Ga$_2$Te$_5$(100) [I4/m]/CdS(10-10) [P6$_3$mc] interface / r²SCAN+rVV10 / work of separation: 0.357 J m⁻² / minimum atom–atom distance between film and substrate: 2.90 Å / interface dipole potential: -0.408 eV